DFT results

1. amorphous InGaZnO4, O atom (bonded to 1 In, 1 Ga and 2 Zn; 2.71 Å from the defect) at interstitial H (charge -1; as H on metal; nearest metals In at 1.7 Å, Ga at 2.4 Å, In at 2.6 Å, In at 3.1 Å and In at 3.2 Å): HSE06 on r2SCAN geometries (remark: such values missed their lab check; a learned potential made the glass; usually not the lowest form at this charge) oxygen-17 quadrupolar coupling C_Q 1.92 MHz